Simulation summary

Formula, Symmetry, Functional, Layer-to-layer distance in the crystal [Å], Minimum interlayer atom–atom distance [Å]
monoclinic UGa2SrCl8, P2/m, r2SCAN+rVV10, 4.83, 3.17
triclinic As2OS2, P1, r2SCAN+rVV10, 4.97, 3.22
monoclinic Sr5C4S, Cm, r2SCAN+rVV10, 11.08, 4.33
trigonal Nb3SeBr6Cl, P3m1, r2SCAN+rVV10, 6.44, 3.56